Formula & Space group & System & Theory & Remark & Result \\
\hline
InGaZnO4 & P2/m & interstitial O, with its cations ordered, in its lowest form at each charge & DD-r²SCAN & not checked against measurements & lowest principal value of the elastic dipole (positive if it expands the crystal) (charge 0) 7.2 eV; middle principal value of the elastic dipole (positive if it expands the crystal) (charge 0) 8.1 eV; highest principal value of the elastic dipole (positive if it expands the crystal) (charge 0) 18.3 eV \\
quartz (SiO2) & No. 154 & Ga-Al pair (GaSi–AlSi), charge -1, C1 symmetry, atom: the defect's Al, with 4 O as neighbours & PBEsol at r²SCAN's lattice & - & single-atom (Einstein) wavenumber (stiffest axis, with all other atoms held) 573 cm-1 \\
clean (110) surface of molybdenum & - & reaction MoCl5 → MoCl4* + Cl* at a full inhibitor layer of acetic acid (bound by AcOH → C2H3O* + O* + ½ H2; 3.9 per nm²), 1.54 nm² periodic slab, gas held at 10 Pa & transition-state theory on r²SCAN+rVV10 & not checked against measurements; from a constrained structure, not a true saddle; with estimated vibrations & log10 of the net rate per site in s⁻¹, ignoring competing reactions (250 °C) 4.1; log10 of the net rate per site in s⁻¹, ignoring competing reactions (400 °C) 4.1; log10 of the net rate per site in s⁻¹, ignoring competing reactions (550 °C) 4.0 \\
amorphous Al2O3 surface with an OH density of 7.2 nm⁻² & - & reaction OH* + triazole → C2H2N3* + H2O (triazole = 1,2,4-triazole), 1.11 nm² supercell & HSE06-D3(BJ)//r²SCAN+rVV10 & r2SCAN+rVV10 missed its lab check on barriers; a lower path may exist; includes a surface proton's move; one patch of a glass that a learned potential made; other bonds change too; the slab has a lower form & activation barrier (from the adsorbed state) 1.05 eV \\
[Ge(C4H4O6)(OH)3(H2O)]⁻ dissolved in water & - & distorted octahedral, singlet, ligand bound by 1 alcohol O and 1 carboxyl O, protonated at alcohol O and carboxyl O; ligand, in any protonation state: L-tartrate & ωB97M-V/SMD//B3LYP-D4 with no outer waters & - & intrinsic atomic orbital charge on Ge 1.68 e; intrinsic atomic orbital charge on the L-tartrate ligand -1.31 e; mean intrinsic atomic orbital charge per hydroxide ligand -0.49 e; intrinsic atomic orbital charge on the water ligand 0.12 e; intrinsic atomic orbital charge on the most positive H 0.423 e \\
iodine replacing one titanium atom 4.6 Å below the C54 TiSi2(131) surface terminated by silicon and titanium & - & lattice parameters a < b < c & RPBE on rescaled rev-vdW-DF2 geometries & the same calculation in rev-vdW-DF2 missed its lab check on pure metals; metastable, as a structure with a displaced host atom lies lower & substitution energy (I taken from gaseous HI minus ½ H2, Ti returned to solid Ti) 6.70 eV \\
diffusion of the Sc self-interstitial in bulk L12 Al3Sc & - & - & DFT-r2SCAN & not checked against measurements; the defect's lowest form includes an antisite, and might come apart; a path might leave an antisite behind & migration barrier 0.80 eV \\
pristine ruthenium (0001) substrate & - & surface Ru atom (bonded to 9 Ru, and to N of the adsorbate; 0.1 Å above the adsorbate-free surface's top heavy atom; one of 2 alike) beside reacted SiH(NMe2)3 (split into C6H18N3Si (on Ru) and H (on Ru)), adsorption density 0.99 nm⁻² & r²SCAN+rVV10 & other products may be lower & shortest bond length Ru-Ru 2.61 Å; longest bond length Ru-Ru 2.81 Å; bond length Ru-N (to the adsorbate) 2.24 Å \\
aqueous cleavage of the Ge-Si bond of Ge(OSiH3)2(SiH3)-SiH3 (a cluster model of SiGe under its native oxide) by F⁻ & - & with 3 extra explicit water molecules and 1 M etchant, via an associative route & LC-ωPBE-D3(BJ)/SMD//B3LYP-D4 & this method missed its lab check & Gibbs energy of the reactant complex relative to the separated reactants (25 °C) 16.7 kJ/mol; Gibbs energy of the first intermediate relative to the separated reactants (adduct, 25 °C) 26.5 kJ/mol; Gibbs energy of the second transition state relative to the separated reactants (Ge-O forms and Ge-Si breaks, 25 °C) 152.0 kJ/mol; Gibbs energy of the second intermediate relative to the separated reactants (with the bond broken and a new group on the center, 25 °C) 147.4 kJ/mol; Gibbs energy of the product complex relative to the separated reactants (25 °C) -1.6 kJ/mol \\
aniline adsorbed on amorphous HfO2 with 6.7 OH per nm² & - & coverage 0.84 × 10¹⁴ cm⁻², molecular state & r²SCAN+rVV10 & one small patch, and a learned potential made the glass & deformation energy of the surface 0.38 eV; deformation energy of the adsorbate 0.08 eV; interaction energy of the deformed adsorbate and surface -1.83 eV; nonlocal dispersion term of the adsorption energy -0.57 eV \\
3C-SiC & F-43m & Pt on C's site, charge +1, 1 unpaired electron & DFT-r2SCAN & - & displacement of Pt from the lattice site 0.31 Å \\
gas-phase reaction BH2(NMe2) → BH(NMe2) + H & - & - & CCSD(T)//PBE0-D3(BJ) & not checked against measurements & bond dissociation enthalpy at 298 K 444.2 kJ/mol \\
In6Au4Rb & No. 187 & geometry optimized at the r²SCAN level & LAK + Boltzmann transport with a constant relaxation time & the same calculation in r2SCAN missed its lab check on Hall coefficients for a constant mean free path & ordinary weak-field Hall coefficient at 295 K (negative if electron-like) (field along a) 2.54 ×10⁻¹⁰ m³/C; ordinary weak-field Hall coefficient at 295 K (negative if electron-like) (field along c) 5.34 ×10⁻¹⁰ m³/C; ordinary weak-field Hall coefficient at 295 K (negative if electron-like) (averaged over directions) 3.47 ×10⁻¹⁰ m³/C \\
amorphous multicomponent oxide with In, Ga and Zn cations in a mole ratio of 2:2:1 & - & O atom (bonded to 2 In and 1 Ga at 1.93 to 2.17 Å), pristine structure from quench run 6 & r²SCAN with semicore states & such values missed their lab check; a learned potential made the glass & quadrupole coupling C_Q of ¹⁷O 4.96 MHz \\
diamond cubic Si & Fd-3m & Al on Si's site next to a vacancy of Si, charge -1, spin 1, about D3d symmetry, nucleus: Si with 3 Si at 2.35 to 2.41 Å and 1 Al at 2.76 Å, with the most spin, mean of 6 alike & r²SCAN on HSE06 geometries & the ground state is unsure & net spin on the atom (in its Voronoi cell) 0.175 electrons \\
gas-phase dissociation AuCl(CNMe) → Au(CNMe) + Cl & - & CNMe: methyl isocyanide & PBE0-D3(BJ)//ωB97X-D3(BJ) & not checked against measurements & bond dissociation energy at 0 K 4.80 eV \\